Calculated properties

crystal & case & functional & remark & result \\
\hline
gas-phase formation of WO(C$_{2}$H$_{5}$)F$_{3}$ and Zn(C$_{2}$H$_{5}$)F from WOF$_{4}$ and Zn(C$_{2}$H$_{5}$)$_{2}$ via ligand exchange & - & PBE0-D3(BJ)//ωB97X-D3(BJ) (ωB97X-V for some structures) & not checked against measurements & enthalpy of activation at 298 K (singlet pathway, from separated reactants) 19.5 kJ mol⁻¹ \\
the gas-phase reaction Ge(OtBu)4 + HF → GeF(OtBu)3 + tBuOH & - & ωB97M(2)//PBE0-D3(BJ) & not checked against measurements; the barrier from the reactants' complex may be much higher & single-step enthalpy of the transition state relative to separated reactants at 298 K 43.0 kJ mol⁻¹ \\
BBr$_{2}$ + SiH$_{3}$Br abstraction channel of the gas-phase BBr$_{3}$ + SiH$_{3}$ reaction & - & ωB97M-V//ωB97X-D3(BJ) & this method missed its lab check on activation energies; the saddle lies below the separated products & H(TS) − H(separated reactants) at 298 K on the doublet (S = 1/2) surface 28.2 kJ mol⁻¹ \\
the gas-phase reaction Zn(NEt2)2 → ZnH(NEt2) + EtN=CHMe & - & ωB97M(2)//PBE0-D3(BJ) & not checked against measurements & one-step enthalpy of the transition state relative to the reactants at 298 K 179.3 kJ mol⁻¹ \\
gas-phase reaction TiHCl3 → TiCl2 + HCl & - & PBE0-D3(BJ) & not checked against measurements; the saddle lies below the separated products; the products need a change of spin & one-step enthalpy of the transition state relative to the reactants at 298 K 203.6 kJ mol⁻¹; entropy of activation at 298 K and 1 bar (one step) 24 J/(mol K) \\
gas-phase reaction Ti(NMe2)4 + H2S → Ti(NMe2)3(SH) + HNMe2 & - & PBE0-D3(BJ) & not checked against measurements; the barrier from the reactants' complex may be much higher & single-step enthalpy of the transition state relative to separated reactants at 298 K -10.5 kJ mol⁻¹; activation entropy at 298 K and 1 bar for a single step, relative to separated reactants -151 J/(mol K) \\
gas-phase reaction RuCpEt(CO)2 + H2 → RuCpH(CO)2 + C2H6 & - & ωB97M-V//PBE0-D3(BJ) & not checked against measurements; oxidative addition wasn't searched & single-step enthalpy of the transition state relative to separated reactants at 298 K 203.2 kJ mol⁻¹; ΔG^‡ at 298 K, 1 bar for one step, referenced to isolated reactants 235 kJ mol⁻¹; ΔG^‡ at 500 K, 1 bar for one step, referenced to isolated reactants 258 kJ mol⁻¹; ΔG^‡ at 700 K, 1 bar for one step, referenced to isolated reactants 282 kJ mol⁻¹ \\
the gas-phase reaction RuCp2 + H2O → RuCp(OH) + CpH & - & ωB97M(2)//PBE0-D3(BJ) & not checked against measurements; the saddle lies below the separated products; the barrier from the reactants' complex may be much higher & single-step enthalpy of the transition state relative to separated reactants at 298 K 225.9 kJ mol⁻¹ \\
the gas-phase silylation Ru(EtCp)(dmpd) + SiH4 → Ru(SiH3)(dmpd) + EtCpH & EtCpH: 1-ethylcyclopentadiene, dmpd: 2,4-dimethylpentadienyl & PW6B95-D3(BJ)//ωB97X-D3(BJ) & not checked against measurements; the saddle lies below the separated products; part of the path wasn't followed, so the barrier may be higher & enthalpy of activation at 298 K (singlet pathway, from separated reactants) 138.6 kJ mol⁻¹ \\
gas-phase reaction Hf(OiPr)4 + H2O → Hf(OH)(OiPr)3 + iPrOH & - & PBE0-D3(BJ) & not checked against measurements; the saddle lies below the separated products; the reactants first form a complex; the barrier from the reactants' complex may be much higher & single-step enthalpy of the transition state relative to separated reactants at 298 K -16.7 kJ mol⁻¹; activation entropy at 298 K and 1 bar for a single step, relative to separated reactants -194 J/(mol K) \\
gas-phase reaction GaCl2(NHiPr) → GaHCl2 + HN=CMe2 & - & CCSD(T)//PBE0-D3(BJ) & not checked against measurements & one-step enthalpy of the transition state relative to the reactants at 298 K 148.3 kJ mol⁻¹ \\
gas-phase abstraction from TaBr$_{5}$ by atomic hydrogen to form TaBr$_{4}$ and HBr & - & ωB97M-V//ωB97X-D3(BJ) & this method missed its lab check on activation energies; strong spin-orbit coupling is left out & H(TS) − H(separated reactants) at 298 K on the doublet (S = 1/2) surface 12.7 kJ mol⁻¹ \\
gas-phase reaction CH3CH2OH + SiH(OSiH3)3 → H2 + Si(OSiH3)3(OCH2CH3) & second reactant: a molecular model of a hydride; surface modeled: silica & ωB97M-V//ωB97X-D3(BJ) & not checked against measurements & enthalpy of activation at 298 K (singlet pathway, from separated reactants) 104.9 kJ mol⁻¹ \\
reaction HfCl$_{4}$(g) + SiHCl$_{3}$(g) → Hf(SiCl$_{3}$)Cl$_{3}$(g) + HCl(g) & - & PW6B95-D3(BJ)//ωB97X-D3(BJ) & not checked against measurements; the saddle lies below the separated products & enthalpy of activation at 298 K (singlet pathway, from separated reactants) 183.4 kJ mol⁻¹ \\
gas-phase reaction Al(CH3CH(CH3)O)(CH3)2 + Si(OCH3)(OSiH3)3 → Al(CH3CH(CH3)O)(CH3O)(CH3) + Si(CH3)(OSiH3)3 & second reactant: a molecular model of a methoxy group; surface modeled: silica & r2SCAN-D4//ωB97X-D3(BJ) & not checked against measurements & enthalpy of activation at 298 K (singlet pathway, from separated reactants) 10.0 kJ mol⁻¹ \\
formation of atomic Cu and CH$_{3}$Cl from CuCl and CH$_{3}$ by gas-phase abstraction & - & r2SCAN-D4//ωB97X-D3(BJ) & the same calculation in ωB97M-V missed its lab check on activation energies; the saddle lies below the separated products & H(TS) − H(separated reactants) at 298 K on the doublet (S = 1/2) surface 14.7 kJ mol⁻¹ \\
gas-phase abstraction from Al(CH$_{3}$)$_{2}$Cl by atomic hydrogen to form Al(CH$_{2}$)(CH$_{3}$)Cl and H$_{2}$ & - & r2SCAN-D4//ωB97X-D3(BJ) & the same calculation in ωB97M-V missed its lab check on activation energies & H(TS) − H(separated reactants) at 298 K on the doublet (S = 1/2) surface 2.8 kJ mol⁻¹ \\
the gas-phase reaction CoCp(CO) + SiH3OH → CoH(OSiH3)Cp(CO) & second reactant: a molecular model of a lone silanol, in its smallest model; surface modeled: silica & PW6B95-D3(BJ)//ωB97X-D3(BJ) & not checked against measurements & enthalpy of activation at 298 K (singlet pathway, from separated reactants) 99.4 kJ mol⁻¹ \\
gas-phase oxidative addition RhCp + H2O → RhHCp(OH) & - & PBE0-D3(BJ)//ωB97X-D3(BJ) & the same calculation in ωB97M-V missed its lab check on activation energies & enthalpy of activation at 298 K (singlet pathway, from separated reactants) 26.9 kJ mol⁻¹ \\
gas-phase reaction RuCp2 + H2 → RuCpH + CpH & - & PBE0-D3(BJ) & not checked against measurements; the saddle lies below the separated products; oxidative addition wasn't searched & single-step enthalpy of the transition state relative to separated reactants at 298 K 193.4 kJ mol⁻¹; activation entropy at 298 K and 1 bar for a single step, relative to separated reactants -88 J/(mol K) \\
gas-phase reaction HfF4 + H2O → HfF3(OH) + HF & - & CCSD(T)//PBE0-D3(BJ) & not checked against measurements; the saddle lies below the separated products; the barrier from the reactants' complex may be much higher & single-step enthalpy of the transition state relative to separated reactants at 298 K 3.1 kJ mol⁻¹ \\
gas-phase reaction RhHBr2 → RhBr + HBr & - & ωB97M-V//PBE0-D3(BJ) & not checked against measurements; the saddle lies below the separated products; the functionals disagree widely; a ground state's spin is unsure; spin-contaminated; the program warned about an electronic state; the products need a change of spin & one-step enthalpy of the transition state relative to the reactants at 298 K 80.7 kJ mol⁻¹; Gibbs activation energy of the one-step reaction at 298 K and 1 bar 81 kJ mol⁻¹; Gibbs activation energy of the one-step reaction at 500 K and 1 bar 81 kJ mol⁻¹; Gibbs activation energy of the one-step reaction at 700 K and 1 bar 80 kJ mol⁻¹ \\
reaction SiCl$_{4}$(g) + SiH$_{2}$Cl$_{2}$(g) → SiHCl$_{2}$SiCl$_{3}$(g) + HCl(g) & - & PW6B95-D3(BJ)//ωB97X-D3(BJ) & not checked against measurements & enthalpy of activation at 298 K (singlet pathway, from separated reactants) 265.5 kJ mol⁻¹ \\
protonolysis reaction MoO$_{2}$F$_{2}$(g) + CH$_{3}$OH(g) → MoO$_{2}$(CH$_{3}$O)F(g) + HF(g) & - & PW6B95-D3(BJ)//ωB97X-D3(BJ) & the same calculation in ωB97M-V missed its lab check on activation energies & enthalpy of activation at 298 K (singlet pathway, from separated reactants) 10.2 kJ mol⁻¹ \\
the gas-phase abstraction SnCl4 + CH3 → SnCl3 + CH3Cl & - & PW6B95-D3(BJ)//ωB97X-D3(BJ) & the same calculation in ωB97M-V missed its lab check on activation energies & H(TS) − H(separated reactants) at 298 K on the doublet (S = 1/2) surface 28.4 kJ mol⁻¹ \\
the gas-phase reaction Ru(tBu-amd)2(CO)2 + NH3 → Ru(NH2)(tBu-amd)(CO)2 + HtBu-amd & tBu-amd: N,N'-di-tert-butylacetamidinato & r2SCAN-D4//PBE0-D3(BJ) & not checked against measurements; the saddle lies below the separated products; the barrier from the reactants' complex may be much higher & single-step enthalpy of the transition state relative to separated reactants at 298 K 55.8 kJ mol⁻¹ \\
gas-phase reaction cyclo[C(CH2CH3)CH2CH2CH2CH2CH] → cyclo[C(CH2CH3)CHCH2CH2CHCH] + H2 & - & ωB97M-V//PBE0-D3(BJ) & this method missed its lab check on main-group barriers & Eyring activation enthalpy at 298 K (single step) 263.3 kJ mol⁻¹ \\
gas-phase reaction Si(CH3)3(NHSi(CH3)3) + Si(O)(OSiH3)3 → Si(CH2)(CH3)2(NHSi(CH3)3) + Si(OH)(OSiH3)3 & second reactant: a molecular model of a non-bridging oxygen, which is an Si-O radical; surface modeled: silica & PBE0-D3(BJ)//ωB97X-D3(BJ) & not checked against measurements & H(TS) − H(separated reactants) at 298 K on the doublet (S = 1/2) surface -39.5 kJ mol⁻¹ \\
gas-phase reaction AlMeCl2 + H2O → AlCl2(OH) + CH4 & - & PBE0-D3(BJ) & not checked against measurements; the reactants first form a complex; the barrier from the reactants' complex may be much higher & single-step enthalpy of the transition state relative to separated reactants at 298 K -19.2 kJ mol⁻¹; activation entropy at 298 K and 1 bar for a single step, relative to separated reactants -149 J/(mol K) \\
gas-phase reaction Al(CH3)ClF → AlCl + CH3F & - & r2SCAN-D4//PBE0-D3(BJ) & the same calculation in ωB97M-V missed its lab check on main-group barriers; the program warned about an electronic state & Eyring activation enthalpy at 298 K (single step) 424.0 kJ mol⁻¹ \\
the gas-phase oxidative addition W(CO)5 + CH4 → WH(CH3)(CO)5 & - & ωB97M-V//ωB97X-D3(BJ) & this method missed its lab check on activation energies & enthalpy of activation at 298 K (singlet pathway, from separated reactants) 65.2 kJ mol⁻¹ \\
gas-phase abstraction Rh(EtCp)(chd) + H → Rh(cyclo[C(CH2CH2)CHCHCHCH])(chd) + H2 & chd: 1,3-cyclohexadiene & ωB97M-V//ωB97X-D3(BJ) & this method missed its lab check on activation energies & H(TS) − H(separated reactants) at 298 K on the doublet (S = 1/2) surface 38.6 kJ mol⁻¹ \\